Calculated properties

crystal; system; method; remark; PL FWHM (0 K, electron capture, initial charge 0) [eV]
β-Si3N4; substitutional silver on the silicon site (Ag_Si), net spin 3 μB at charge 0 and 2 μB at charge -1; HSE; such values missed their lab check; 0.48